Calculated properties

Na₂Al₂OSe₃ (space group C2, No. 5) by r²SCAN => electron effective mass m* 0.27 m0